Calculated properties

Q: What does GGA-PBEsol give for Al2Nb3ZrC2 in P3m1, trigonal?
A: The elastic constant C33 is 283.6 GPa, the elastic constant C44 is 130.5 GPa, the Poisson's ratio (Hill average) is 0.225, the longitudinal speed of sound in a polycrystal is 7.167 km/s, the transverse speed of sound in a polycrystal is 4.272 km/s and the elastic Debye temperature is 571.9 K.

Task: estimate the GGA-PBEsol result for Zn4RhZr5 in P4/mmm, tetragonal.
Answer: elastic constant C33 153.9 GPa, elastic constant C44 47.05 GPa, Poisson's ratio (Hill average) 0.364, longitudinal speed of sound in a polycrystal 4.820 km/s, transverse speed of sound in a polycrystal 2.228 km/s and elastic Debye temperature 286.6 K

Q: What does r²SCAN give for Pt4Ta in I4/m, tetragonal?
A: The elastic constant C33 is 374.0 GPa, the elastic constant C44 is 125.2 GPa, the Poisson's ratio (Hill average) is 0.344, the longitudinal speed of sound in a polycrystal is 4.441 km/s, the transverse speed of sound in a polycrystal is 2.167 km/s and the elastic Debye temperature is 290.2 K.

Q: What does GGA-PBEsol give for Mg4In2N in I41/amd?
A: The elastic constant C33 is 104.1 GPa, the elastic constant C44 is 55.67 GPa, the Poisson's ratio (Hill average) is 0.213, the longitudinal speed of sound in a polycrystal is 5.253 km/s, the transverse speed of sound in a polycrystal is 3.172 km/s and the elastic Debye temperature is 398.0 K.

Q: What does r²SCAN give for Ir4Re in I4/m, tetragonal?
A: The elastic constant C33 is 636.3 GPa, the elastic constant C44 is 285.2 GPa, the Poisson's ratio (Hill average) is 0.241, the longitudinal speed of sound in a polycrystal is 5.595 km/s, the transverse speed of sound in a polycrystal is 3.266 km/s and the elastic Debye temperature is 444.7 K.

Q: What does GGA-PBEsol give for Hg2CdMgSe4 in I-42m, tetragonal?
A: The elastic constant C33 is 59.69 GPa, the elastic constant C44 is 21.27 GPa and the Poisson's ratio (Hill average) is 0.368.

Task: estimate the GGA-PBEsol result for Nb6MoRu in I4/mmm.
Answer: elastic constant C33 346.9 GPa, elastic constant C44 73.93 GPa, Poisson's ratio (Hill average) 0.327, longitudinal speed of sound in a polycrystal 5.894 km/s, transverse speed of sound in a polycrystal 2.990 km/s and elastic Debye temperature 390.9 K

Q: What does GGA-PBEsol give for Al5Co4Nb in P4/mmm, tetragonal?
A: The elastic constant C33 is 263.7 GPa, the elastic constant C44 is 143.7 GPa, the Poisson's ratio (Hill average) is 0.248, the longitudinal speed of sound in a polycrystal is 7.235 km/s, the transverse speed of sound in a polycrystal is 4.186 km/s and the elastic Debye temperature is 600.1 K.